Computed values

- W3SnS7Se in P3m1: r2SCAN+SOC density of electronic states g(E) within roughly 0.4 eV on either side of the Fermi level 0.049 states/eV per atom
- Au$_2$IrSc in No. 123, Hf replacing Sc, site fraction 1/8: GGA-PBEsol density of electronic states g(E) within roughly 0.4 eV on either side of the Fermi level 0.209 states/eV per atom
- W$_3$NbS$_7$Se in No. 156: r2SCAN+D3(BJ) density of electronic states g(E) within roughly 0.4 eV on either side of the Fermi level 0.196 states/eV per atom
- Au$_2$CaGe$_2$ in No. 139, neutral Ca-on-Au antisite defect, 25-atom host supercell: r2SCAN+SOC density of electronic states g(E) within roughly 0.4 eV on either side of the Fermi level 0.287 states/eV per atom
- alpha′-InAg$_3$ in No. 221, Ru replacing Ag, site fraction 1/24: r2SCAN+D3(BJ) density of electronic states g(E) within roughly 0.4 eV on either side of the Fermi level 0.346 states/eV per atom
- AlY$_3$N in No. 63, neutral Y vacancy (15-fold site), 30-atom host supercell: HSE12+SOC density of electronic states g(E) within roughly 0.4 eV on either side of the Fermi level 0.406 states/eV per atom
- W$_7$Nb in No. 123, Ti replacing W (site 4 of 4), site fraction 1/28: HSE12s density of electronic states g(E) within roughly 0.4 eV on either side of the Fermi level 0.324 states/eV per atom
- NiZr$_4$P in No. 124, Pt replacing Ni, 12.5% Pt doping: GGA-PBEsol density of electronic states g(E) within roughly 0.4 eV on either side of the Fermi level 0.909 states/eV per atom